DFT results

formula; symmetry; case; theory; remark; energy of the lowest plasmon for the best-conducting or the mean polarisation [eV]
KCu4As; Cmcm; -; r2SCAN+rVV10, for the best-conducting or the mean polarisation; -; 12.74
NiGeSe; F-43m; wavelength: 633, thickness: 10; PBEsol, for the best-conducting or the mean polarisation; -; 19.49
AlTi2C MAX phase; P6_3/mmc; -; r2SCAN, for the best-conducting or the mean polarisation; -; 16.83
Ni2Zr3Sc; Pmc2_1; -; r2SCAN, for the best-conducting or the mean polarisation; above a zero of ε1 at 0.62 eV that is too damped to count; 15.25
RbK2Hg3; Cmcm; -; r2SCAN+rVV10, for the best-conducting or the mean polarisation; -; 2.60
CaPd2Be2; I4/mmm; -; r2SCAN, for the best-conducting or the mean polarisation; -; 8.09
SnZn2Pt2Sb; P-4m2; -; r2SCAN+rVV10, for the best-conducting or the mean polarisation; -; 15.18
NiBaGe; Pnma; -; r2SCAN, for the best-conducting or the mean polarisation; -; 10.64